Simulation summary

reaction Ru(Me-amd)2(CO)2* → Ru(Me-amd)2(CO)* + CO* on Ru(0001) precovered with 7.5 O per nm², 1.59 nm² cell, Me-amd: N,N'-dimethylacetamidinate
functional: rev-vdW-DF2
remark: this method missed its lab check on clean surfaces' barriers; the barrier may be far too high, as the path may not begin at the reactant's lowest pose; the clean surface was searched harder than the layer
coverage-induced shift of the transition-state energy from its clean-surface value, both relative to the gas phase: 1.74 eV